DFT results

TbAu2Al2 [P4/nmm]
functional: DFT-r2SCAN
phonon energy at which the cumulative resistivity at 77 K reaches 50% of its total: 8.7 meV

YNi6Si4 [P-6m2]
functional: DFT-r2SCAN
phonon energy at which the cumulative resistivity at 77 K reaches 50% of its total: 18 meV